Task: estimate the GFN1-xTB (tight binding) result for AlB7N8 (P3m1).
Answer: volume per atom 7 A^3/atom

Task: estimate the rSCAN result for CoNbSi (F-43m) (uniaxial strain ∥ [111]: +3%).
Answer: volume per atom 15 A^3/atom

Q: What does PET-OMat-S (machine-learned potential) give for Ga4Ir3Pt (P4/mmm)?
A: The Voigt–Reuss–Hill shear modulus is 49.64 GPa, the isotropic Young's modulus in the Voigt–Reuss–Hill (VRH) scheme is 137.3 GPa, the C11 is 314.6 GPa, the C12 is 105.2 GPa, the C13 is 173.1 GPa and the C33 is 234.3 GPa.

Task: estimate the hybrid DFT (HSE06) result for Ti3Zn (P63/mmc).
Answer: density of states within about 0.2 eV of the Fermi energy 0.972 states/eV per atom

Task: estimate the rVV10 result for ZrTaSnTe6 (P3m1).
Answer: C33 38.05 GPa, C44 8.50 GPa and Voigt-Reuss-Hill Poisson ratio ν_VRH 0.302

Task: estimate the DFT (r2SCAN) result for AlB4N4P (R3m) (shear strain of +2.4% between the [11-20] and [1-100] directions).
Answer: density of states within about 0.2 eV of the Fermi energy 0.020 states/eV per atom, E_strained − E_unstrained 2.416 meV/atom and shearing stress (τ) 4.128 GPa

Q: What does DFT (PBEsol) give for GaNaO4Si (I-4)?
A: The C33 is 59.00 GPa, the C44 is 36.39 GPa, the Voigt-Reuss-Hill Poisson ratio ν_VRH is 0.281, the polycrystalline longitudinal sound velocity is 5.232 km s⁻¹, the transverse wave speed c_T in a polycrystalline solid is 2.885 km s⁻¹ and the Debye characteristic temperature from elastic data is 401.1 K.

Task: estimate the DFT (r2SCAN) result for Ag2HgSe4 (I4_1/a) (remark: without LO-TO splitting).
Answer: maximum zone-center phonon frequency (no LO-TO splitting) 218 cm-1